Formula, Symmetry, Theory, Formation energy from the elements [eV/atom]
BaLaV2O6, P42/mmc, r2SCAN+U, -3.09
Zr2Zn2Sn, Immm, r2SCAN, -0.36
Mn2FeIr, P3121, r2SCAN, -0.22
YAg3PdO4, P1, r2SCAN, -1.21
Co5SiP2, P4/nmm, r2SCAN+rVV10, -0.42
Sr4O3, Cmmm, r2SCAN, -2.42
Pt2InSb, Pmn21, r2SCAN+rVV10, -0.49
SrHfPtAu2, P3m1, r2SCAN, -0.88